Simulation summary

MoO2I2 on Mo(111); rev-vdW-DF2 (remark: a bond is so stretched that an adsorbate may be little more than its pieces; some starts fell apart, so it may be short-lived); d_min(Mo_ads-Mo_surf) 2.50 angstrom; shortest interfacial I–Mo bond, adsorbate I to surface Mo 2.72 angstrom; shortest interfacial O–Mo bond, adsorbate O to surface Mo 2.01 angstrom; Mo–I bond distance in the adsorbate 2.96 angstrom; d_max(Mo-O) within the adsorbate 2.02 angstrom